detailed balance with unit sticking on r²SCAN+rVV10//rev-vdW-DF2 gives BH3 adsorbed on Mo(110) (remark: the same calculation in rev-vdW-DF2 missed its lab check on binding energies) a desorption rate constant at 200 °C, log10(k/s⁻¹) of -16.7, a desorption rate constant at 300 °C, log10(k/s⁻¹) of -10.9 and a desorption rate constant at 400 °C, log10(k/s⁻¹) of -6.8.